Computed values

In₃RhLa₃Si₂ in P31m, Pb_{In} defect, substituted fraction x = 1/9 / r2SCAN+SOC (remark: doubtful: it includes the strain energy of another functional's geometry) / substitution energy: 0.60 eV
Mg2TiO4 in P4122, Te substituting for Ti, 1 in 4 / HSE06 / calculated widest gap near the Fermi level: 2.906 eV / calculated gap between filled and empty levels: 2.906 eV
A15 trichromium silicide, Pd_{Cr} defect, substituted fraction x = 1/24 / HSE06 / substitution energy: 0.73 eV
LaMgNO in Pmc2₁, Au_{Mg} defect, substituted fraction x = 1/8 / LDA (remark: doubtful: it includes the strain energy of another functional's geometry) / substitution energy: 3.24 eV
RuSr₂KO₅(100) surface in Immm, 7.7 Å thick / PBEsol (remark: not the ground state) / magnetic moment: 0.33 μB/atom
Ti3Ir2Ge3 in P-62m, Ga substituting for Ge, 1 in 9 / r2SCAN / lattice constant a: 7.057 Å / lattice constant c: 2.924 Å / mean distance from the doped site to its 10 nearest neighbours: 2.784 Å / change in volume per atom: -0.131 %
CdMg4ZnO6 in Cm, neutral O vacancy (next to 1 Cd and 3 Mg), 36-atom cell, from the pure elements / LDA (remark: doubtful: it includes the strain energy of another functional's geometry) / formation energy: 5.05 eV
TaSi2C3 in P3m1, (11-20) surface, 4.2 Å film / PBEsol (remark: doubtful) / density of states within about 0.2 eV of the Fermi level: 0.450 states/eV per atom